Si hopping along B(for Si⁰)-Si²⁺-O at a Si(110)/SiO2 interface, model D (entry 25: Si-Si 2.35 Å, Si-O-Si 134°) by r²SCAN (VASP, on a learned potential's structure, mesh: 2) → energy change in the hop 1.46 eV